Computed values

crystal	case	functional	remark	quadrupole coupling C_Q of ⁶⁷Zn [MHz]
amorphous In-Ga-Zn oxide (In:Ga:Zn = 3:2:1)	Zn atom (bonded to 6 O; to 5 O without the defect; 2.61 Å from the defect) at interstitial H (charge -1; as a hydroxyl; nearest metals Zn at 2.4 Å, Zn at 2.6 Å, Ga at 2.7 Å, In at 2.7 Å and In at 3.0 Å)	HSE06 on r2SCAN geometries	such values missed their lab check; a learned potential made the glass; metals trap two of the electrons, and in HSE06 such forms are almost never as stable as charge +1; includes a lasting rearrangement of the glass	-5.1
amorphous In-Ga-Zn-O (In:Ga:Zn = 2:3:1)	Zn atom (bonded to 4 O at 1.90 to 2.15 Å), defect-free, quenched sample 8	r2SCAN with semicore states	such values missed their lab check; a learned potential made the glass	33.1
amorphous In-Zn oxide (In:Zn = 1:2)	Zn atom (bonded to 4 O at 1.95 to 1.96 Å), defect-free, quenched sample 3	LAK on r2SCAN geometries	such values missed their lab check; a learned potential made the glass	25.3
amorphous In-Ga-Zn oxide (In:Ga:Zn = 3:1:1)	Zn atom (bonded to 4 O at 1.84 to 2.17 Å), defect-free, quenched sample 5	LAK on r2SCAN geometries	such values missed their lab check; a learned potential made the glass	-32.4